Melting point: calculated and measured

### Y2Te3 (Fddd)
| source | value | notes |
|---|---|---|
| lab | 1525 °C, or 1798 K | - |
| PET-MAD corrected by r2SCAN, by thermodynamic integration, by a potential corrected by DFT | 1785 K | calculated |

### NbN (Fm-3m)
| source | value | notes |
|---|---|---|
| lab | 2330 °C, or 2603 K | cubic B1 |
| lab | 2300 °C, or 2573 K | cubic (A1) |
| lab | 2477 K | cubic, approximate, unreliable, nitrogen loss on heating |
| PET-MAD corrected by r2SCAN, by thermodynamic integration | 3008 K | calculated |

### rock-salt RbI (Fm-3m)
| source | value | notes |
|---|---|---|
| lab | 911 K | - |
| DFT-r2SCAN | 811.8 K | calculated |

### LaGa2 (P6/mmm)
| source | value | notes |
|---|---|---|
| lab | 1450 °C, or 1723 K | congruent |
| DFT-PBEsol | 1620 K | calculated |

### cubic Laves phase CaAl2
| source | value | notes |
|---|---|---|
| lab | 1353 K | - |
| DFT-PBEsol | 1418 K | calculated |
| DFT-r2SCAN | 1425 K | calculated |

### AuPb2 (I4/mcm)
| source | value | notes |
|---|---|---|
| lab | 253 °C, or 526 K | CuAl2 type, incongruent (peritectic) |
| DFT-PBEsol | 596.6 K | calculated |

### chalcopyrite AgGaS2 (I-42d)
| source | value | notes |
|---|---|---|
| lab | 1313 K | - |
| lab | 1270 K | - |
| DFT-r2SCAN | 1279 K | calculated |

### zinc-blende CdTe (F-43m)
| source | value | notes |
|---|---|---|
| lab | 1098 °C, or 1371 K | cubic |
| lab | 1092 °C, or 1365 K | zinc blende, congruent |
| DFT-r2SCAN | 1275 K | calculated |